According to r2SCAN, BeCu2BrCl3 [Cm, no. 8] (-2.4% (010) biaxial strain, out-of-plane dimension fixed) has a calculated band gap of 2.64 eV. At the HSE06 level, SnPb2SiO8 [C2/m, no. 12] (lattice parameters set to SnGe2SiO8 values) shows a calculated band gap of 3.33 eV. At the MS-B86bl level, Mn2FeZn [F-43m] shows a calculated band gap of 0.00 eV. According to LDA, MgCdSTe [R3m, no. 160] has a calculated band gap of 0.60 eV.